Relaxed structures from a DFT study of these cases:
- an N vacancy with added F near the interface of Si2N2O on Si(001)
- an N vacancy near the interface of Si2N2O on Si(001)

They can include metastable forms and reference structures, such as a clean host or a free molecule. Learned potentials proposed many of the starting structures, and made any amorphous part.

A periodic cell (FH8N49O25Si161, charge +2), relaxed in r2SCAN:
244
Lattice="11.5491 0 0 0 11.5491 0 -0.0578 0.2343 28.0609" pbc="T T T"
O 7.398 7.455 0.114
N 11.321 0.229 0.184
N 3.501 3.359 0.363
Si 9.497 3.886 0.698
Si 6.541 11.459 0.675
Si 1.381 0.347 0.904
Si 5.112 3.701 0.91
Si 5.929 7.615 0.871
Si 1.382 7.787 0.892
Si 9.7 0.087 1.003
Si 10.491 7.805 0.98
Si 2.068 4.038 1.141
Si 1.903 9.819 2.036
Si 5.806 1.802 2.091
Si 9.63 5.859 2.053
Si 5.973 9.629 2.103
Si 5.601 5.7 2.182
Si 9.519 2.058 2.251
Si 9.762 9.661 2.255
Si 1.664 2.102 2.416
Si 1.924 5.998 2.355
Si 7.657 5.808 3.434
Si 3.901 9.758 3.371
Si 3.802 1.919 3.478
Si 7.613 1.986 3.583
Si 11.472 5.781 3.584
Si 7.792 9.614 3.572
Si 0.097 9.752 3.614
Si 11.35 2.051 3.744
Si 3.83 5.928 3.675
Si 3.824 0.047 4.877
Si 3.825 3.885 4.859
Si 7.665 3.937 4.886
Si 7.68 7.697 4.903
Si 11.528 7.768 4.907
Si 3.861 7.896 4.9
Si 7.693 11.581 4.904
Si 11.504 0.08 5.008
Si 11.465 3.96 5.045
Si 5.752 0.064 6.248
Si 5.735 3.944 6.236
Si 1.919 0.076 6.287
Si 1.919 3.904 6.262
Si 9.528 3.945 6.335
Si 1.918 7.787 6.258
Si 5.761 7.804 6.281
Si 9.598 7.754 6.286
Si 9.569 11.6 6.33
Si 1.909 2.004 7.639
Si 5.752 2.018 7.595
Si 1.924 5.837 7.605
Si 5.718 5.851 7.619
Si 1.887 9.699 7.642
Si 5.75 9.722 7.648
Si 9.565 2.001 7.659
Si 9.568 5.855 7.687
Si 9.562 9.676 7.675
Si 3.837 2.032 8.974
Si 7.64 2.014 9.009
Si 11.514 2.009 8.982
Si -0.007 5.815 8.975
Si 3.811 5.83 9
Si 7.621 5.859 9.017
Si 3.817 9.717 9.005
Si 7.64 9.717 9.042
Si 11.516 9.691 9.007
Si 3.824 0.134 10.341
Si 11.509 0.097 10.34
Si -0.018 7.733 10.325
Si 3.812 7.762 10.325
Si 7.629 0.11 10.389
Si 3.804 3.915 10.393
Si 7.638 3.93 10.389
Si 11.522 3.91 10.381
Si 7.607 7.777 10.373
Si 9.585 7.731 11.642
Si 9.584 0.099 11.694
Si 1.897 0.176 11.685
Si 9.584 3.918 11.74
Si 1.907 7.761 11.686
Si 5.68 7.756 11.739
Si 5.7 0.131 11.764
Si 1.879 3.909 11.784
Si 5.715 3.902 11.77
Si 9.566 9.662 12.942
Si 1.894 9.76 12.921
Si 5.629 9.712 13.037
Si 9.582 1.988 13.11
Si 5.739 5.824 13.114
Si 1.92 5.871 13.104
Si 9.549 5.868 13.074
Si 1.87 2.004 13.217
Si 5.722 2.028 13.216
Si 7.617 9.579 14.23
Si -0.016 9.818 14.218
Si 11.507 5.952 14.399
Si 3.673 9.753 14.412
Si 7.708 1.957 14.529
Si 3.838 5.775 14.511
Si 7.652 5.777 14.488
Si 3.793 2.035 14.636
Si 11.446 2.064 14.565
Si 11.435 8.025 15.646
Si 7.574 11.4 15.634
Si 3.764 7.805 15.729
Si 7.543 7.766 15.721
Si -0.033 4.108 15.828
Si 11.269 11.539 15.787
Si 7.814 3.892 15.925
Si 3.794 11.581 15.95
Si 3.824 3.958 16.084
Si 1.762 7.351 16.829
Si 9.488 8.219 16.897
Si 1.644 0.155 17.048
Si 5.779 10.706 16.982
Si 5.627 8.185 17.097
Si 9.294 11.143 17.189
Si 5.907 3.629 17.256
Si 1.783 4.407 17.293
Si 9.744 4.411 17.338
N 1.595 6.051 17.936
N 9.105 9.59 18.048
F 1.724 9.982 18.039
O 9.313 1.01 18.05
N 6.106 2.16 18.308
H 10.065 3.359 18.326
Si 9.822 6.598 18.445
O 5.352 7.271 18.444
O 1.495 3.367 18.512
N 6.305 4.674 18.633
N 1.169 0.708 18.663
Si 6.173 0.48 18.825
N 8.315 7.131 19.104
Si 5.477 5.96 19.419
Si 8.872 1.482 19.534
Si 6.628 3.262 19.547
N 11.129 7.206 19.517
Si 8.362 8.819 19.497
Si 1.181 10.74 19.463
Si 1.614 2.153 19.555
Si 1.153 6.536 19.635
N 4.96 11.206 19.826
N 7.55 0.463 19.924
N 3.317 2.023 19.941
N 4.044 5.152 19.907
H 7.946 6.631 19.909
O 6.888 9.36 19.937
N 8.223 3.019 20.034
O -0.008 9.857 19.972
N 2.395 7.515 20.306
Si 3.682 0.471 20.491
O 10.148 1.21 20.499
Si 4.048 3.516 20.602
N 2.375 10.894 20.59
N 1.195 5.269 20.744
Si 10.94 8.477 20.671
O 5.622 3.109 20.829
O 6.269 6.419 20.825
N 9.31 8.778 20.938
Si 5.66 9.929 20.864
N 0.809 2.468 21.061
Si 2.881 5.669 21.121
N 4.804 8.563 21.48
Si 7.588 0.309 21.639
Si 10.831 2.1 21.69
Si 8.416 3.259 21.754
Si 1.347 3.948 21.806
N 3.033 3.982 21.816
Si 3.132 8.071 21.754
O 10.022 3.518 21.861
Si 5.957 7.389 22.127
O 0.087 8.293 22.13
N 6.156 11.072 22.106
H 7.62 4.392 22.201
O 3.72 0.251 22.281
Si 2.363 10.766 22.272
N 8.829 10.96 22.346
N 8.072 1.742 22.544
Si 8.764 9.269 22.487
N 3.054 6.571 22.575
N 7.234 8.452 22.709
N 2.69 9.291 22.925
O 1.1 11.411 22.946
Si 5.197 0.332 23.215
N 10.777 1.422 23.289
N 5.194 2.024 23.384
H 6.066 2.536 23.389
Si 9.174 0.686 23.471
N 0.835 4.241 23.467
N 5.419 6.359 23.479
H 6.845 8.798 23.589
Si 11.179 8.069 23.702
O 7.973 6.053 23.861
N 10.585 6.496 23.881
N 9.8 9.098 23.916
Si 0.837 1.099 23.969
N 2.262 2.079 23.966
Si 3.802 5.944 23.994
Si 3.927 2.604 24.344
N 3.537 4.282 24.423
Si 11.355 5.107 24.441
Si 6.559 5.92 24.623
Si 2.292 9.333 24.612
Si 1.936 3.65 24.654
Si 9.254 5.953 24.795
N 0.973 8.205 24.784
N 5.186 11.346 24.8
H 1.935 10.686 24.946
N 8.5 11.506 24.915
N 9.902 4.356 25
H 5.038 10.388 25.098
O 6.573 4.401 25.19
Si 9.233 9.989 25.29
N 3.246 6.713 25.448
O 0.618 0.692 25.514
O 3.569 9.216 25.668
O 6.469 7.034 25.811
N 0.644 5.579 25.908
Si 1.552 6.983 25.879
N 4.148 2.091 26.008
Si 5.387 0.941 26.094
N 6.851 1.894 26.13
O 8.092 9.145 26.091
O 8.973 6.676 26.224
N 9.791 1.709 26.282
N 1.646 3.265 26.318
O 10.435 10.474 26.279
Si 8.256 0.941 26.378
Si 9.768 3.413 26.418
Si 10.983 0.463 26.566
Si 6.875 3.573 26.582
Si 7.736 7.661 26.615
Si 3.605 7.9 26.651
Si 2.941 2.46 27.162
N 8.372 3.843 27.338
Si 0.791 4.43 27.254
N 2.022 7.715 27.376
O 5.458 11.582 27.443
O 5.786 4.204 27.555
H 10.027 8.202 27.633
N 10.791 3.943 27.678
O 4.759 8.012 27.735
O 2.402 1.039 27.797
N 8.146 0.269 28.012

A periodic cell (FH8N49O25Si161, charge -2), relaxed in r2SCAN:
244
Lattice="11.5491 0 0 0 11.5491 0 -0.0578 0.2343 28.0609" pbc="T T T"
O 7.359 7.485 0.105
N 11.322 0.233 0.171
N 3.503 3.332 0.364
Si 9.49 3.91 0.736
Si 6.54 11.486 0.684
Si 1.378 0.333 0.898
Si 5.103 3.698 0.93
Si 5.894 7.634 0.873
Si 1.364 7.774 0.915
Si 9.698 0.097 0.992
Si 10.482 7.805 0.995
Si 2.081 4.023 1.156
Si 1.896 9.812 2.037
Si 5.816 1.808 2.109
Si 9.626 5.869 2.082
Si 5.96 9.647 2.101
Si 5.59 5.709 2.186
Si 9.525 2.06 2.257
Si 9.755 9.671 2.252
Si 1.673 2.083 2.416
Si 1.925 5.984 2.366
Si 7.646 5.813 3.445
Si 3.895 9.755 3.371
Si 3.808 1.916 3.486
Si 7.624 1.985 3.596
Si 11.477 5.774 3.596
Si 7.785 9.616 3.57
Si 0.093 9.745 3.613
Si 11.361 2.035 3.742
Si 3.828 5.927 3.69
Si 3.831 3.879 4.871
Si 7.671 3.937 4.898
Si 7.681 7.701 4.914
Si 11.537 7.762 4.914
Si 3.864 7.897 4.91
Si 3.826 11.587 4.88
Si 7.697 11.574 4.914
Si 11.514 0.068 5.011
Si 11.477 3.943 5.046
Si 5.74 3.931 6.249
Si 1.926 0.063 6.296
Si 1.927 3.891 6.274
Si 9.545 3.93 6.336
Si 9.611 7.745 6.287
Si 1.925 7.78 6.269
Si 5.76 7.798 6.291
Si 5.751 11.598 6.251
Si 9.583 11.584 6.331
Si 5.754 1.995 7.601
Si 1.937 5.827 7.612
Si 5.727 5.842 7.625
Si 1.921 1.989 7.651
Si 9.587 1.983 7.659
Si 9.595 5.841 7.677
Si 1.899 9.688 7.656
Si 5.752 9.711 7.657
Si 9.582 9.661 7.676
Si -0.019 1.991 9
Si 3.844 2.014 8.996
Si 7.655 1.98 8.989
Si 0.011 5.8 8.985
Si 3.82 5.812 9.015
Si 7.65 5.84 8.992
Si -0.018 9.676 9.025
Si 3.826 9.7 9.025
Si 7.657 9.698 9.028
Si 7.659 3.9 10.339
Si 0.008 7.713 10.341
Si 3.824 7.742 10.347
Si 3.832 0.113 10.366
Si -0.002 3.896 10.395
Si 3.812 3.899 10.415
Si 7.644 7.755 10.35
Si -0.015 11.628 10.366
Si 7.656 11.632 10.376
Si 9.605 7.707 11.641
Si 5.738 0.108 11.749
Si 1.912 0.158 11.731
Si 5.766 3.882 11.729
Si 9.578 3.884 11.701
Si 1.921 7.733 11.723
Si 5.728 7.71 11.713
Si 9.597 11.625 11.703
Si 1.893 3.897 11.827
Si 9.569 5.814 13.035
Si 9.638 9.636 12.951
Si 1.917 9.732 12.967
Si 5.684 9.669 12.992
Si 9.625 1.98 13.095
Si 5.748 5.78 13.089
Si 5.738 2.019 13.178
Si 1.925 5.855 13.167
Si 1.882 1.987 13.276
Si 7.669 9.54 14.202
Si 0.018 9.799 14.301
Si 7.67 5.765 14.442
Si 11.468 5.946 14.409
Si 3.773 9.7 14.377
Si 7.729 1.944 14.481
Si 3.878 5.793 14.532
Si 11.439 2.004 14.629
Si 3.844 1.997 14.658
Si 7.685 11.383 15.574
Si 7.586 7.737 15.719
Si 3.805 7.8 15.74
Si 11.501 7.957 15.669
Si 11.515 4.09 15.817
Si 7.794 3.882 15.886
Si 3.874 11.511 15.875
Si 11.431 11.509 15.908
Si 3.776 3.95 16.072
Si 1.821 6.937 16.573
Si 1.878 0.666 16.895
Si 9.543 8.222 16.891
Si 5.88 10.688 16.878
Si 5.658 8.186 17.069
Si 5.864 3.655 17.206
Si 9.386 11.12 17.151
Si 9.716 4.396 17.289
Si 1.756 4.506 17.27
O 9.301 0.998 18.016
N 9.093 9.593 18.047
N 1.647 6.073 18.109
F 2.099 9.55 18.219
N 6.075 2.188 18.274
H 10.023 3.352 18.29
Si 9.761 6.571 18.438
O 5.331 7.275 18.451
N 1.899 0.736 18.65
O 1.438 3.476 18.555
N 6.287 4.688 18.618
Si 6.159 0.49 18.71
N 8.264 7.154 19.102
Si 5.5 5.977 19.422
Si 8.855 1.466 19.486
Si 1.726 2.243 19.515
Si 6.634 3.267 19.498
Si 8.298 8.854 19.461
N 11.014 7.022 19.643
N 4.845 11.213 19.593
Si 3.302 0.362 19.681
Si 1.106 6.515 19.68
Si 1.687 9.462 19.746
N 7.501 0.482 19.879
H 7.926 6.676 19.931
O 6.819 9.39 19.948
O 0.094 9.621 19.935
N 3.38 2.054 20.046
N 8.233 3.021 19.976
N 4.111 5.147 20.033
N 2.116 7.907 20.346
O 10.124 1.197 20.467
N 2.517 10.662 20.63
Si 4.129 3.426 20.7
Si 10.849 8.391 20.686
Si 5.505 10.021 20.737
O 6.273 6.473 20.839
O 5.725 3.138 20.862
N 1.325 5.332 20.857
N 9.242 8.815 20.927
N 0.812 2.501 21.029
Si 2.995 5.485 21.267
N 4.73 8.599 21.445
Si 7.487 0.344 21.587
Si 10.831 2.094 21.623
Si 8.411 3.273 21.686
O 10.02 3.515 21.819
Si 1.348 3.922 21.841
Si 3.081 8.132 21.817
N 3.067 3.898 21.918
N 6.018 11.144 21.987
H 7.668 4.442 22.135
Si 5.914 7.457 22.104
O -0.025 8.226 22.169
Si 2.423 10.8 22.301
N 8.706 10.988 22.344
N 8.024 1.777 22.5
N 3.057 6.596 22.545
Si 8.693 9.303 22.468
N 7.181 8.476 22.745
O 3.608 11.733 22.783
O 1.068 11.435 22.861
N 2.586 9.27 22.989
Si 5.142 0.328 23.229
N 10.737 1.434 23.239
Si 9.123 0.725 23.416
N 5.173 2.041 23.397
H 6.048 2.546 23.409
N 0.813 4.275 23.487
N 5.385 6.393 23.475
H 6.809 8.805 23.637
Si 11.105 8.086 23.733
Si 0.804 1.1 23.902
O 7.95 6.068 23.867
N 10.539 6.509 23.941
N 9.739 9.135 23.91
N 2.199 2.132 23.98
Si 3.779 5.98 24.007
Si 3.876 2.61 24.31
N 3.505 4.32 24.473
Si 11.323 5.121 24.461
Si 6.53 5.97 24.616
Si 2.198 9.367 24.645
Si 1.898 3.68 24.698
Si 9.212 5.954 24.824
N 0.883 8.222 24.842
N 5.426 11.358 24.825
N 8.514 11.571 24.912
N 9.874 4.367 25.033
H 1.778 10.698 24.965
H 5.234 10.411 25.126
O 6.557 4.47 25.23
Si 9.206 10.041 25.277
N 3.208 6.79 25.426
O 0.566 0.726 25.466
O 3.469 9.305 25.73
O 6.439 7.112 25.783
N 0.653 5.562 25.918
Si 1.511 7 25.891
N 4.122 2.071 25.979
Si 5.416 0.973 26.08
O 8.078 9.194 26.105
N 6.858 1.958 26.152
O 8.92 6.694 26.243
N 9.786 1.746 26.326
O 10.414 10.496 26.279
Si 8.252 0.983 26.375
N 1.627 3.253 26.357
Si 10.971 0.485 26.55
Si 9.757 3.441 26.457
Si 6.873 3.625 26.606
Si 7.703 7.711 26.61
Si 3.555 7.958 26.656
Si 2.939 2.436 27.157
Si 0.791 4.431 27.285
N 8.364 3.889 27.373
N 1.993 7.703 27.396
O 5.446 11.654 27.467
O 5.771 4.236 27.577
H 10.023 8.187 27.644
N 10.782 3.978 27.71
O 4.725 8.036 27.731
O 2.4 1.013 27.788
N 8.14 0.286 28.005

A periodic cell (FH8N49O25Si161, charge +2), relaxed in r2SCAN:
244
Lattice="11.5491 0 0 0 11.5491 0 -0.0578 0.2343 28.0609" pbc="T T T"
O 7.362 7.466 0.108
N 11.339 0.231 0.164
N 3.512 3.358 0.359
Si 9.504 3.903 0.718
Si 6.541 11.487 0.67
Si 5.886 7.661 0.84
Si 1.392 0.353 0.896
Si 5.115 3.717 0.917
Si 1.391 7.808 0.88
Si 9.715 0.102 0.992
Si 10.497 7.819 0.978
Si 2.087 4.042 1.149
Si 1.909 9.831 2.043
Si 5.819 1.824 2.101
Si 9.633 5.88 2.064
Si 5.97 9.656 2.1
Si 5.58 5.738 2.166
Si 9.534 2.068 2.258
Si 1.932 6.014 2.348
Si 9.77 9.677 2.252
Si 1.677 2.106 2.418
Si 7.647 5.837 3.428
Si 3.907 9.775 3.379
Si 3.815 1.935 3.487
Si 7.628 2.002 3.592
Si 11.482 5.799 3.587
Si 7.796 9.63 3.569
Si 0.102 9.764 3.619
Si 3.831 5.948 3.683
Si 11.365 2.063 3.752
Si 7.703 0.045 4.911
Si 3.836 0.063 4.885
Si 3.839 3.904 4.87
Si 7.673 3.961 4.89
Si 7.688 7.716 4.911
Si -0.011 7.782 4.919
Si 3.872 7.913 4.912
Si 11.515 0.092 5.016
Si 11.48 3.976 5.052
Si 1.932 0.088 6.295
Si 5.762 0.078 6.258
Si 9.58 0.064 6.34
Si 1.934 3.918 6.274
Si 5.75 3.963 6.254
Si 9.54 3.965 6.344
Si 1.931 7.803 6.271
Si 5.772 7.822 6.298
Si 9.608 7.767 6.302
Si 1.927 2.015 7.648
Si 5.765 2.029 7.608
Si 1.946 5.851 7.618
Si 5.739 5.871 7.647
Si 9.58 2.016 7.669
Si 9.586 5.868 7.711
Si 1.904 9.716 7.655
Si 5.763 9.741 7.666
Si 9.577 9.692 7.693
Si -0.014 2.018 8.993
Si 3.85 2.041 8.993
Si 7.654 2.023 9.023
Si 0.022 5.827 8.995
Si 3.826 5.844 9.026
Si -0.012 9.707 9.021
Si 3.831 9.734 9.024
Si 7.644 5.878 9.055
Si 7.654 9.738 9.062
Si 0.019 7.75 10.341
Si -0.01 0.109 10.362
Si 3.839 0.146 10.369
Si 7.65 0.128 10.419
Si 0.005 3.914 10.396
Si 3.818 3.921 10.416
Si 7.647 3.928 10.41
Si 3.831 7.782 10.35
Si 7.635 7.811 10.411
Si 9.618 0.118 11.717
Si 1.918 0.186 11.729
Si 9.607 3.928 11.734
Si 1.932 7.788 11.724
Si 9.633 7.77 11.662
Si 5.715 0.138 11.794
Si 1.902 3.905 11.824
Si 5.723 3.896 11.8
Si 5.696 7.773 11.769
Si 9.567 5.878 13.048
Si 9.655 9.699 12.99
Si 1.948 9.783 12.989
Si 9.616 2.011 13.124
Si 5.741 5.825 13.129
Si 1.929 5.882 13.119
Si 5.654 9.728 13.082
Si 1.901 2.001 13.282
Si 5.707 2.019 13.264
Si 7.679 9.549 14.218
Si 0.069 9.88 14.331
Si 11.491 5.998 14.373
Si 7.727 1.952 14.514
Si 3.844 5.776 14.529
Si 7.679 5.77 14.464
Si 3.718 9.782 14.506
Si 11.464 2.124 14.618
Si 3.8 1.977 14.758
Si 7.682 11.384 15.581
Si 7.604 7.737 15.722
Si 3.814 7.795 15.736
Si 11.479 8.014 15.654
Si -0.026 4.198 15.842
Si 7.821 3.885 15.893
Si 11.337 11.635 15.922
Si 3.815 3.971 16.123
Si 3.927 11.535 16.159
Si 1.822 7.526 16.91
Si 9.539 8.214 16.919
Si 5.961 10.635 16.939
Si 5.685 8.133 17.095
Si 5.921 3.62 17.226
Si 9.325 11.142 17.202
Si 9.715 4.4 17.321
Si 1.783 4.547 17.321
N 2.887 0.168 17.659
Si 1.258 0.667 17.651
N 1.67 6.196 18.014
F 1.834 9.141 18.05
O 9.305 1.02 18.05
N 9.105 9.59 18.053
N 6.138 2.123 18.235
H 10.051 3.342 18.3
Si 9.759 6.547 18.449
O 5.331 7.212 18.439
O 1.381 3.604 18.596
N 6.311 4.631 18.633
Si 6.261 0.439 18.751
N 8.262 7.138 19.082
Si 3.441 0.281 19.375
Si 5.495 5.911 19.423
Si 8.869 1.47 19.542
Si 1.476 2.266 19.505
Si 6.615 3.196 19.511
Si 8.313 8.83 19.482
N 11.025 6.983 19.627
N 4.957 11.188 19.639
Si 1.117 6.497 19.682
Si 1.63 9.38 19.712
N 3.178 1.96 19.758
N 7.563 0.438 19.915
N 4.074 5.075 19.937
H 7.891 6.653 19.896
O 6.838 9.353 19.93
O 0.054 9.565 19.903
N 8.203 3.001 20.031
N 2.151 7.88 20.289
N 2.397 10.763 20.309
O 10.146 1.208 20.492
Si 4.003 3.302 20.526
O 5.574 2.949 20.747
Si 10.828 8.333 20.701
N 1.349 5.33 20.837
O 6.252 6.411 20.83
Si 5.575 9.99 20.787
N 9.237 8.767 20.938
N 0.72 2.55 21.037
Si 3.036 5.414 21.242
N 4.762 8.565 21.419
Si 7.537 0.298 21.634
Si 10.774 2.109 21.699
Si 8.356 3.248 21.755
N 3.04 3.792 21.812
Si 1.325 3.929 21.85
Si 3.123 8.096 21.774
O 9.957 3.525 21.886
N 6.085 11.085 22.03
Si 5.935 7.408 22.111
O -0.009 8.178 22.144
Si 2.411 10.867 22.072
H 7.523 4.367 22.173
N 8.775 10.954 22.352
O 3.659 0.212 22.456
N 8.038 1.73 22.536
N 3.104 6.557 22.495
Si 8.713 9.271 22.497
N 7.196 8.444 22.734
O 1.094 11.514 22.697
N 2.555 9.331 22.792
Si 5.114 0.325 23.174
N 10.745 1.416 23.281
N 5.181 2.029 23.365
Si 9.143 0.682 23.465
H 6.079 2.482 23.482
N 0.831 4.272 23.483
N 5.409 6.368 23.471
H 6.824 8.747 23.637
Si 11.125 8.056 23.723
Si 0.837 1.063 23.886
O 7.967 6.033 23.861
N 10.553 6.488 23.933
N 9.763 9.101 23.917
N 2.229 2.095 23.962
Si 3.805 5.959 24.004
Si 3.908 2.598 24.306
N 3.512 4.297 24.399
Si 11.345 5.117 24.478
Si 2.229 9.383 24.494
Si 6.551 5.932 24.62
Si 1.92 3.645 24.676
N 0.954 8.216 24.749
Si 9.228 5.925 24.825
H 1.847 10.73 24.798
N 5.299 11.359 24.78
N 8.505 11.518 24.927
N 9.905 4.344 25.029
H 5.164 10.402 25.077
O 6.564 4.425 25.209
Si 9.221 9.998 25.297
O 0.595 0.659 25.441
N 3.236 6.759 25.417
O 3.503 9.274 25.561
O 6.451 7.069 25.785
N 0.657 5.595 25.926
Si 1.542 7.017 25.868
N 4.146 2.095 25.978
Si 5.408 0.955 26.062
N 6.866 1.922 26.128
O 8.087 9.152 26.102
O 8.932 6.657 26.246
N 9.806 1.709 26.296
N 1.642 3.268 26.335
O 10.434 10.464 26.282
Si 8.263 0.957 26.382
Si 9.779 3.405 26.449
Si 10.996 0.455 26.541
Si 6.885 3.59 26.596
Si 7.713 7.671 26.616
Si 3.584 7.993 26.591
Si 2.955 2.457 27.154
Si 0.8 4.442 27.274
N 2.021 7.774 27.348
N 8.381 3.847 27.359
O 5.462 11.624 27.438
O 5.797 4.225 27.568
H 10.021 8.201 27.631
N 10.801 3.955 27.701
O 4.751 8.119 27.668
O 2.414 1.037 27.787
N 8.15 0.285 28.015

A periodic cell (FH8N49O25Si161, charge +2), relaxed in r2SCAN:
244
Lattice="11.5491 0 0 0 11.5491 0 -0.0578 0.2343 28.0609" pbc="T T T"
O 7.366 7.531 0.118
N 11.327 0.226 0.172
N 3.498 3.333 0.384
Si 9.494 3.901 0.718
Si 6.541 11.47 0.652
Si 1.383 0.328 0.887
Si 5.098 3.684 0.938
Si 5.911 7.622 0.895
Si 1.355 7.744 0.92
Si 9.7 0.086 0.97
Si 10.47 7.797 1.001
Si 2.069 4.018 1.15
Si 1.895 9.795 2.043
Si 5.81 1.787 2.123
Si 9.623 5.855 2.09
Si 5.954 9.644 2.113
Si 5.612 5.691 2.21
Si 9.523 2.052 2.254
Si 9.755 9.666 2.255
Si 1.675 2.077 2.426
Si 1.921 5.967 2.387
Si 3.891 9.75 3.376
Si 3.805 1.892 3.493
Si 7.656 5.789 3.461
Si 7.625 1.968 3.594
Si 11.47 5.76 3.605
Si 7.783 9.614 3.567
Si 0.092 9.74 3.614
Si 11.357 2.021 3.743
Si 3.836 5.908 3.691
Si 3.83 3.863 4.881
Si 7.669 3.917 4.913
Si 7.683 7.69 4.908
Si 11.529 7.752 4.915
Si 3.859 7.882 4.909
Si 3.826 11.575 4.899
Si 7.697 11.564 4.924
Si 11.509 0.059 5.023
Si 11.471 3.931 5.059
Si 1.923 0.054 6.3
Si 1.924 3.873 6.276
Si 5.742 3.913 6.257
Si 9.538 3.91 6.347
Si 9.601 7.737 6.285
Si 1.919 7.767 6.26
Si 5.763 7.785 6.28
Si 5.754 11.593 6.262
Si 9.575 11.577 6.341
Si 5.755 1.987 7.62
Si 1.928 5.817 7.608
Si 5.727 5.834 7.628
Si 1.891 9.674 7.648
Si 1.915 1.976 7.658
Si 9.575 1.972 7.678
Si 9.583 5.834 7.681
Si 5.751 9.695 7.651
Si 9.572 9.651 7.679
Si 3.842 2.002 8.995
Si 7.651 1.98 9.024
Si 11.524 1.981 8.998
Si 0.002 5.789 8.973
Si 3.817 5.805 9.003
Si 7.642 5.829 9.009
Si 3.821 9.686 9.003
Si 7.646 9.681 9.031
Si 11.523 9.663 9.008
Si 3.822 0.088 10.343
Si -0.004 7.707 10.321
Si 3.812 7.739 10.329
Si 11.52 11.61 10.345
Si -0.016 3.89 10.38
Si 3.806 3.895 10.399
Si 7.654 3.907 10.382
Si 7.633 7.749 10.364
Si 7.64 11.608 10.383
Si 9.607 7.71 11.641
Si 1.903 0.126 11.696
Si 9.598 3.897 11.732
Si 1.907 7.739 11.698
Si 5.703 7.707 11.715
Si 5.711 11.623 11.747
Si 9.594 11.587 11.692
Si 1.882 3.896 11.792
Si 5.734 3.887 11.757
Si 5.657 9.649 13.016
Si 9.644 9.623 12.976
Si 1.896 9.722 12.956
Si 9.579 1.944 13.063
Si 5.723 5.801 13.115
Si 9.571 5.849 13.062
Si 1.906 5.852 13.118
Si 1.871 1.973 13.191
Si 5.729 1.986 13.154
Si 7.664 9.529 14.201
Si 0.034 9.776 14.344
Si 11.491 5.988 14.416
Si 3.722 9.666 14.399
Si 7.703 1.917 14.478
Si 11.425 1.98 14.518
Si 3.826 5.78 14.533
Si 7.659 5.77 14.459
Si 3.823 1.983 14.571
Si 7.651 11.366 15.572
Si 11.393 4.037 15.679
Si 7.602 7.748 15.725
Si 3.754 7.76 15.797
Si 0.058 7.967 15.783
Si 3.848 11.533 15.838
Si 7.745 3.858 15.855
Si 11.398 11.563 15.879
Si 3.775 3.891 16.013
Si 9.57 8.234 16.889
Si 5.846 10.716 16.895
Si 1.646 4.239 17.114
Si 5.665 8.191 17.067
Si 1.844 11.479 17.148
Si 5.846 3.651 17.227
Si 9.653 4.373 17.236
Si 9.364 11.14 17.167
Si 1.904 7.455 17.284
F 1.975 9.903 17.575
N 1.443 5.81 17.739
O 9.282 1.025 17.992
N 9.128 9.601 18.034
H 10.013 3.343 18.229
N 6.075 2.204 18.267
O 1.313 3.301 18.411
Si 9.669 6.529 18.391
O 5.35 7.313 18.446
N 6.282 4.707 18.59
Si 6.16 0.514 18.737
N 1.914 0.67 18.671
N 8.205 7.171 19.044
N 2.014 7.783 19.008
Si 5.514 6.007 19.42
Si 1.011 6.324 19.351
Si 8.858 1.503 19.48
Si 1.704 2.187 19.491
Si 6.631 3.293 19.503
Si 8.326 8.853 19.469
N 10.924 6.837 19.582
N 4.869 11.223 19.607
Si 3.314 0.336 19.751
N 7.514 0.508 19.865
H 7.873 6.702 19.884
O 6.863 9.427 19.941
N 3.362 2.078 19.994
N 8.232 3.055 19.97
N 4.106 5.201 19.982
O 0.278 9.368 20.139
Si 1.882 9.04 20.203
O 10.149 1.238 20.424
Si 4.1 3.468 20.668
N 1.363 5.412 20.727
Si 10.861 8.184 20.706
N 2.574 10.599 20.661
O 5.695 3.171 20.837
O 6.3 6.477 20.83
Si 5.548 10.033 20.767
N 9.287 8.744 20.911
N 0.811 2.557 20.978
Si 3.004 5.583 21.226
N 4.799 8.614 21.478
Si 7.523 0.347 21.58
Si 10.843 2.125 21.604
Si 8.419 3.288 21.695
O 10.028 3.541 21.806
Si 1.344 3.993 21.78
N 3.054 3.98 21.875
Si 3.144 8.283 21.991
N 6.055 11.167 21.996
Si 5.968 7.459 22.115
H 7.658 4.441 22.155
O -0.003 7.958 22.176
Si 2.508 10.853 22.345
N 8.761 10.982 22.292
Si 8.754 9.296 22.447
N 8.062 1.773 22.482
N 3.048 6.663 22.54
O 3.649 0.375 22.619
N 7.246 8.474 22.739
O 1.133 11.435 22.914
Si 5.157 0.409 23.195
N 10.772 1.441 23.206
N 2.81 9.428 23.213
Si 9.166 0.713 23.387
N 5.215 2.115 23.415
N 0.813 4.324 23.43
H 6.091 2.609 23.518
N 5.402 6.408 23.47
H 6.855 8.844 23.608
Si 11.138 8.051 23.75
Si 0.834 1.139 23.899
O 7.95 6.06 23.909
N 9.818 9.161 23.868
N 2.213 2.186 23.965
Si 3.79 6.02 23.998
N 10.516 6.516 24.031
Si 3.887 2.66 24.31
Si 11.307 5.109 24.441
N 3.504 4.367 24.46
Si 6.522 5.977 24.639
Si 1.897 3.739 24.679
N 0.916 8.232 24.847
Si 2.2 9.45 24.796
N 5.362 11.386 24.786
Si 9.2 5.929 24.883
N 8.539 11.553 24.882
N 9.876 4.338 25.035
H 5.199 10.425 25.058
Si 9.258 10.03 25.248
H 1.671 10.727 25.157
O 6.535 4.473 25.253
N 3.237 6.837 25.423
O 0.568 0.806 25.467
O 6.428 7.125 25.805
N 0.701 5.526 25.873
Si 1.531 6.988 25.871
O 3.425 9.362 25.927
N 4.134 2.103 25.98
Si 5.404 0.978 26.06
N 6.864 1.942 26.141
O 8.144 9.162 26.075
Si 8.253 0.96 26.345
N 9.78 1.727 26.34
N 1.645 3.257 26.347
O 8.893 6.636 26.314
O 10.453 10.499 26.263
Si 10.984 0.492 26.538
Si 9.761 3.418 26.456
Si 6.874 3.608 26.606
Si 7.707 7.709 26.618
Si 3.547 7.944 26.713
Si 2.943 2.442 27.146
Si 0.798 4.424 27.265
N 8.368 3.866 27.378
N 1.975 7.628 27.421
O 5.444 11.65 27.448
O 5.788 4.205 27.606
H 10.024 8.177 27.647
N 10.791 3.973 27.707
O 2.413 1.021 27.801
O 4.7 7.965 27.806
N 8.14 0.263 27.998
